DFT results

Task: estimate the r2SCAN+rVV10 result for La3AuN [Cmcm].
Answer: Bader partial charge averaged over La sites 1.24 e, Bader partial charge averaged over Au sites -1.91 e and Bader partial charge averaged over N sites -1.80 e

Q: What does DFT (r2SCAN) give for Ca2PdGe3 [Fmmm, #69]?
A: The Bader partial charge averaged over Ca sites is 1.43 e, the Bader partial charge averaged over Pd sites is -0.95 e and the Bader partial charge averaged over Ge sites is -0.64 e.

Q: What does DFT (r2SCAN) give for Li2AgF6 [P42/mnm]?
A: The Bader partial charge averaged over Li sites is 0.92 e, the Bader partial charge averaged over Ag sites is 1.81 e and the Bader partial charge averaged over F sites is -0.61 e.

Task: estimate the DFT (r2SCAN) result for Sc3SnCN [P-3m1, #164].
Answer: Bader partial charge averaged over Sc sites 1.68 e, Bader partial charge averaged over Sn sites -0.99 e, Bader partial charge averaged over C sites -2.09 e and Bader partial charge averaged over N sites -1.97 e

Q: What does DFT (r2SCAN) give for KNiPaS3 [Cmcm]?
A: The Bader partial charge averaged over K sites is 0.83 e, the Bader partial charge averaged over Ni sites is 0.27 e, the Bader partial charge averaged over Pa sites is 2.20 e and the Bader partial charge averaged over S sites is -1.10 e.

Task: estimate the DFT (r2SCAN) result for Ca5Mg2Ga2 [Cmce, #64].
Answer: Bader partial charge averaged over Ca sites 1.25 e, Bader partial charge averaged over Mg sites -1.29 e and Bader partial charge averaged over Ga sites -1.84 e

Task: estimate the r2SCAN+rVV10 result for K2BiCrSe4 [P2/m, #10].
Answer: Bader partial charge averaged over K sites 0.79 e, Bader partial charge averaged over Bi sites 1.17 e, Bader partial charge averaged over Cr sites 1.31 e and Bader partial charge averaged over Se sites -1.01 e

Q: What does r2SCAN+U give for Bi2Fe2O7 [Fd-3m, #227]?
A: The Bader partial charge averaged over Bi sites is 2.03 e, the Bader partial charge averaged over Fe sites is 1.98 e and the Bader partial charge averaged over O sites is -1.15 e.